First-principles data

PBE predicts that Cu2GaAlSe4 (I-4) has a computed band gap of 0.5 eV. In experiments on CuAl0.5Ga0.5Se2 (alloy), the band gap is 2.21 eV (single crystal, 10 K, from A exciton series, wavelength-modulated reflectivity). LAK predicts that Mg₅ZnO₆ (Cmmm) (biaxially strained by +1% in the (001) plane) has a computed band gap of 3.7 eV. vdW-DF2 gives Hf₃Si₃N₈ (P6̄) a computed band gap of 2.1 eV. HSEsol gives LaCuSTe (P2₁/c) (biaxially strained by -1.5% in the (010) plane) a computed band gap of 1.0 eV. HSE06 predicts that ScGaO₃ (Pm3̄m) has a computed band gap of 0.0 eV. SCAN predicts that PtZnSeTe (P4/mmm) has a computed band gap of 0.0 eV. PBE gives InAlAsP (Pm) a computed band gap of 0.9 eV. HSEsol gives PbSn₄Te₅ (I4/mmm) a computed band gap of 0.3 eV. LAK gives InGaAsSb (R3m) a computed band gap of 0.0 eV. PBE gives ScGaAl₂N₄ (Cm) (under 5 GPa) a computed band gap of 3.1 eV. PBE gives IrIn₂ (Fddd) (biaxially strained by -0.8% in the (010) plane) a computed band gap of 0.0 eV. RPBE gives C14 Laves phase NbFe₂ a computed band gap of 0.0 eV. GFN1-xTB (tight binding) predicts that TiMoSe4 (P-6m2) (+0.75% uniaxial strain along [0001]) (remark: doubtful: it relaxed to a cell whose proportions differ from the given one's by over 8%) has a computed band gap of 0.0 eV. WC+SOC predicts that Ru₂CuAl₆ (C2/m) has a computed band gap of 0.0 eV. HSEsol predicts that SnGe5N8 (Pm) (-1.2% biaxial strain in the (001) plane) has a computed band gap of 3.1 eV. rev-vdW-DF2 gives AgMgAuSn (F4̄3m) (under 1.5 GPa) a computed band gap of 0.0 eV.